Simulation summary

| Crystal | Space group | Case | Theory | Remark | Result |
|---|---|---|---|---|---|
| TaCu2 | P6/mmm | Zr substituting for Ta, 1 in 12 | DFT (r2SCAN) | - | density of states within about 0.4 eV of the Fermi level 0.294 states/eV per atom |
| Pd2AuSn | P4/mmm | neutral gold vacancy defect, calculated in a cell of 32 atoms | hybrid DFT (HSE06) | - | density of states within about 0.4 eV of the Fermi level 0.394 states/eV per atom |
| Mg2PdAu4Zn | P4/mmm | neutral palladium-on-gold antisite, 32-atom cell, μ_i = μ_i(pure element) | MACE-MPA-0 (machine-learned potential) | - | formation energy -0.4 eV |
| Mg2Ge3O8 | P6_3mc | neutral oxygen vacancy defect (next to 3 Ge and 1 Mg), 26-atom cell, μ_i = μ_i(pure element) | revTPSS | doubtful: it includes the strain energy of another functional's geometry | formation energy 5.3 eV |
| Al7As2Sb5 | Cm | neutral aluminum vacancy defect (site 2 of 7), calculated in a cell of 42 atoms | DFT (r2SCAN) | doubtful: the moment doesn't fit the electron count, so bands are partly filled on this k-mesh | calculated gap between filled and empty levels 0.000 eV |
| La2AgZn4Ge3 | P-4m2 | neutral Zn vacancy (site 1 of 3), 30-atom cell | r²SCAN+SOC | - | density of states within about 0.4 eV of the Fermi level 0.308 states/eV per atom |
| CaNiGe | P4/nmm | - | hybrid DFT (HSE06) | - | density of states within about 0.4 eV of the Fermi level 0.524 states/eV per atom |
| SrScCuTe3(110) slab | Cmcm | film 4.0 angstroms in thickness | r²SCAN+rVV10 | - | electron affinity 3.9 eV |